{"formula": "NaRh3Ga2", "sg": "P-3m1", "xc": "r²SCAN", "magnetization M [μB/atom]": 0.00}
{"formula": "SrCa₂AlO₄F", "sg": "I4/mcm, no. 140", "xc": "r²SCAN", "magnetization M [μB/atom]": 0.00}